Simulation summary

[r2SCAN+rVV10] a 6-atom Sb cluster on monolayer 1T-SnS2, lowest form found, unreacted with the surface (remark: this method missed its lab check): Eb/n relative to isolated adatoms (positive = attractive) = 1.56 eV, reaction energy for cluster(N) → cluster(N−1) + isolated adatom, all adsorbed = 1.60 eV, cohesive energy per atom of the adsorbed cluster, including its bonding to the surface, vs. free atoms (positive = bound) = 2.35 eV, fragmentation energy, N → 4 + 2 atoms, both fragments adsorbed = 1.49 eV, fragmentation energy, N → 3 + 3 atoms, both fragments adsorbed = 1.62 eV
[r²SCAN] O vacancy with added H near the interface of SiO2 on relaxed Si0.25Ge0.75(001), 0.0 Å into the amorphous SiO2 from interface 1 (remark: one site in one model; a metastable level in HSE06; the same calculation in HSE06 missed its lab check): (+1/0) charge transition level above the VBM of Si0.25Ge0.75 = 0.32 eV